DFT results

We ran r2SCAN+rVV10 on the removal of one surface atom as InH3(g) on initially bare InP(110), after adsorbing 10.9 H per nm² (1.47 nm² cell) (remark: not checked against measurements; a rebuilt layer, which a real surface needn't reach; an upper bound) and found that its removal energy (at the easiest site found, with any ligands taken from the surface) is 2.65 eV.
When the removal of one surface atom as CF4(g) on diamond(111), with one H on each top C atom, after replacing 4.6 H per nm² by F (A = 0.88 nm² per surface cell) is calculated with r2SCAN+rVV10 (remark: not checked against measurements; an upper bound; its electronic state is in doubt), the removal energy (at the easiest site found, with any ligands taken from the surface) is 10.36 eV.
We ran HSE06//r2SCAN+rVV10 on the removal of one surface atom as NH3(g) on NH<sub>2</sub>/NH<sub>3</sub>-terminated GaN(0001) (3:1, one ligand on every top Ga) after HCl adsorption at 1.9 nm⁻² (A = 1.05 nm² per surface cell) (remark: not checked against measurements; a rebuilt layer, which a real surface needn't reach; an upper bound; the polar slab has an unscreened field) and found that its removal energy (at the easiest site found, with any ligands taken from the surface) is 0.32 eV.
We ran rev-vdW-DF2//r2SCAN+rVV10 on the removal of one surface atom as Ta(g) on Ta(110) + 19.6 O/nm² (adsorbed on the bare surface) (A = 0.92 nm² per surface cell) (remark: not checked against measurements; a rebuilt layer, which a real surface needn't reach; an upper bound) and found that its removal energy (at the easiest site found, with any ligands taken from the surface) is 8.63 eV.
When the removal of one surface atom as SiS(g) on CoSi<sub>2</sub>(111) (Si/Co/Si trilayer termination) + 12.8 S/nm² (adsorbed on the bare surface) (A = 1.10 nm² per surface cell) is calculated with rev-vdW-DF2//r2SCAN+rVV10 (remark: not checked against measurements; a rebuilt layer, which a real surface needn't reach; an upper bound), the removal energy (at the easiest site found, with any ligands taken from the surface) is 2.65 eV.
When the removal of one surface atom as NbH(g) on clean NbN(100) surface after uptake of 5.2 H atoms/nm² (A = 0.78 nm² per surface cell) is calculated with rev-vdW-DF2//r2SCAN+rVV10 (remark: not checked against measurements; a rebuilt layer, which a real surface needn't reach; an upper bound), the removal energy (at the easiest site found, with any ligands taken from the surface) is 8.46 eV.
We ran rev-vdW-DF2//r2SCAN+rVV10 on the removal of one surface atom as SiBr4(g) on rearranged form of bare C54-TiSi2(001), after adsorbing 15.3 Br per nm² (1.57 nm² cell) (remark: not checked against measurements; a lower structure may exist; a rebuilt layer, which a real surface needn't reach; an upper bound; r2SCAN+rVV10's magnetism here may be an artefact) and found that its removal energy (at the easiest site found, with any ligands taken from the surface) is 0.35 eV.
When the removal of one surface atom as AlI(g) on initially bare Al(100), after adsorbing 0.8 I per nm² (1.27 nm² cell) is calculated with r2SCAN+rVV10 (remark: not checked against measurements; an upper bound), the removal energy (at the easiest site found, with any ligands taken from the surface) is 2.66 eV.
When the removal of one surface atom as Ag(g) on initially bare Ag(100), after adsorbing 24.1 F per nm² (1.33 nm² cell) is calculated with rev-vdW-DF2//r2SCAN+rVV10 (remark: not checked against measurements; a rebuilt layer, which a real surface needn't reach; an upper bound), the removal energy (at the easiest site found, with any ligands taken from the surface) is 3.15 eV.
When the removal of one surface atom as SiF(g) on 4H polytype SiC(11-20), adsorbed F coverage 1.9 nm⁻² on the initially clean surface (A = 1.07 nm² per surface cell) is calculated with r2SCAN+rVV10 (remark: not checked against measurements; an upper bound), the removal energy (at the easiest site found, with any ligands taken from the surface) is 6.27 eV.
We ran RPBE//r2SCAN+rVV10 on the removal of one surface atom as SiF4(g) on β-Si<sub>3</sub>N<sub>4</sub>(0001) with 4.0 HF/nm² adsorbed on a surface initially bearing 6.0 F/nm² and 6.0 NH/nm² (A = 1.50 nm² per surface cell) (remark: not checked against measurements; a rebuilt layer, which a real surface needn't reach; an upper bound) and found that its removal energy (at the easiest site found, with any ligands taken from the surface) is 2.40 eV.
We ran r2SCAN+rVV10 on the removal of one surface atom as H2O(g) on TiO<sub>2</sub>-terminated (001) surface of tetragonal SrTiO<sub>3</sub>, bare before adsorbing 5.0 HCl per nm² (A = 1.21 nm² per surface cell) (remark: not checked against measurements; a rebuilt layer, which a real surface needn't reach; an upper bound) and found that its removal energy (at the easiest site found, with any ligands taken from the surface) is 1.40 eV.
We ran rev-vdW-DF2//r2SCAN+rVV10 on the removal of one surface atom as WO2Br2(g) on initially clean monoclinic WO<sub>3</sub>(001) with 0.9 O per nm² each replaced by 2 Br (A = 1.08 nm² per surface cell) (remark: not checked against measurements; an upper bound) and found that its removal energy (at the easiest site found, with any ligands taken from the surface) is 3.52 eV.
We ran rev-vdW-DF2//r2SCAN+rVV10 on the removal of one surface atom as NH3(g) on amorphous Si<sub>2</sub>N<sub>2</sub>O slab with 1.7 NH<sub>2</sub>, 3.4 OH and 3.4 NH per square nanometre, after adsorbing 6.8 HCl per square nanometre (A = 1.18 nm² per surface cell) (remark: not checked against measurements; a rebuilt layer, which a real surface needn't reach; an upper bound; one patch of a glass that a learned potential made; the starting surface has a lower form) and found that its removal energy (at the easiest site found, with any ligands taken from the surface) is 1.60 eV.
When the removal of one surface atom as SiF3(g) on initially unpassivated silicon (111), 2×2 adatom model with rest atoms, after adsorbing 19.5 fluorine atoms per nm² (A = 1.53 nm² per surface cell) is calculated with rev-vdW-DF2//r2SCAN+rVV10 (remark: not checked against measurements; a rebuilt layer, which a real surface needn't reach; an upper bound), the removal energy (at the easiest site found, with any ligands taken from the surface) is 2.96 eV.
We ran r2SCAN+rVV10 on the removal of one surface atom as H2O(g) on rearranged form of fluorinated wurtzite ZnO(10-10), with F, after adsorbing 1.5 HF per nm² (1.34 nm² cell) (remark: not checked against measurements; a rebuilt layer, which a real surface needn't reach; an upper bound) and found that its removal energy (at the easiest site found, with any ligands taken from the surface) is 1.98 eV.